compound; case; method; remark; result
the gas-phase dissociative ionization e⁻ + Zr(OMe)4(OMe2) → Zr(OMe)3(OMe2)⁺ + OCH3 + 2 e⁻; -; r2SCAN-D4//ωB97X-D3(BJ); not checked against measurements; reaction threshold energy from thermochemistry at 0 K 8.89 eV
aluminum and gadolinium co-doped monoclinic Hf0.5Zr0.5O2 (P21/c) on 3.12% and 3.12% of cation sites respectively, with 1.56% of O sites vacant for charge compensation; fully relaxed, single Hf15Zr15AlGdO63 SQS; r2SCAN+rVV10; not checked against measurements; total energy relative to the ferroelectric orthorhombic phase (Pca21) -36.0 meV per formula unit
the reaction ZrCpCl3* → Zr(cyclo[CCHCHCHCH])Cl3* + H* on Al-terminated D023-ZrAl3(110); -; optB88-vdW//rev-vdW-DF2; "the same calculation in rev-vdW-DF2 missed its lab check; further bonds break past the saddle"; "Ea from the adsorbed reactant 0.94 eV; energy of the activated complex relative to the reactant in the gas phase -0.72 eV"
OH/H-terminated GaAs(110) (one OH on each surface Ga, one H on each surface As); "band of the bend of OH bonded to Ga (the higher in wavenumber of 2 such; one mode per cell) at the reacting site after the step O-H* + SiMe3(NMe2) → O-SiMe3* + HNMe2, cell area 1.4 nm²"; PBEsol; the product may have lower forms; wave number (harmonic) 981 1/cm